Formula; Space group; Method; Formation energy per atom [eV atom⁻¹]
LaHf2F11; Ibam; r2SCAN meta-GGA; -4.19
BrF3; Cmc21; r²SCAN+rVV10; -0.96
Ti4MnAl3; P4/mmm; r2SCAN meta-GGA; -0.33
MnPt2Ag; P4/mmm; r2SCAN meta-GGA; -0.41
Ca3Cd(CO3)4; R32; r2SCAN meta-GGA; -2.17
La5FeZn2; Pbam; r2SCAN meta-GGA; -0.08
SrUO2(SeO3)2; P-1; r2SCAN meta-GGA; -2.17
In6Ga2Sn; C2/m; r2SCAN meta-GGA; 0.08
LaAu2In2; P4/nmm; r2SCAN meta-GGA; -0.68
NaAg2Bi3S6; C2/m; r2SCAN meta-GGA; -0.49
M'-fergusonite ErTaO4; -; r2SCAN meta-GGA; -3.60
Sc2AgAu; P4/mmm; r2SCAN meta-GGA; -0.57
Y8ZnGe3Te4; R-3m; r²SCAN+rVV10; -1.28
ScRh2Zn; P4/mmm; r2SCAN meta-GGA; -0.83
K3U4O12; R-3m; r²SCAN+U; -3.17
LaYCoCu; Amm2; r2SCAN meta-GGA; -0.06
RbBe2VF8; R-3; r²SCAN+U; -3.36
Ga2Te5; Cmc21; r²SCAN+rVV10; -0.28
LaMg6Zn6; Immm; r2SCAN meta-GGA; -0.20
Y2Ni16Al; R3m; r2SCAN meta-GGA; -0.24
FeRh18Zn10B8; P4/mbm; r2SCAN meta-GGA; -0.45
RbPuSnCl6; P312; r²SCAN+U; -1.96
Rb5Hg19; I4/m; r2SCAN meta-GGA; -0.24
CaNb10O18; Pc; r2SCAN meta-GGA; -2.76
NpCl2F5; P-1; r²SCAN+rVV10; -2.70
YPd2Ag; P4/mmm; r2SCAN meta-GGA; -0.68
Y2Ru5Al9; I4/mmm; r2SCAN meta-GGA; -0.73
RbSrSnSe3; Cmcm; r²SCAN+rVV10; -1.35
KRaSiO3(OH); P21; r2SCAN meta-GGA; -2.52
Sc8CoGa3; P63mc; r2SCAN meta-GGA; -0.50
CsTbZnTeSe2; Cmcm; r²SCAN+rVV10; -1.53
C10H13ClN4O5S2; P-1; r²SCAN+rVV10; -0.33